Simulation summary

With rev-vdW-DF2//r2SCAN+rVV10, we obtain for the ligand transfer F* + AlCl(CH3)2 → Cl* + AlF(CH3)2, which hands Cl to a top La atom (originally bonded to 9 F; already with 1 Cl in place of as many F) on LaF3(0001) (cell area 1.33 nm²) (remark: not checked against measurements) a ΔE_min of the bound states found relative to the separated reactants of -1.96 eV.